Computed values

When InGaAsSb (R3m) (+1% uniaxial strain along [0001]) is calculated with GGA-PBEsol, the atomic volume is 28.7 Å³/atom.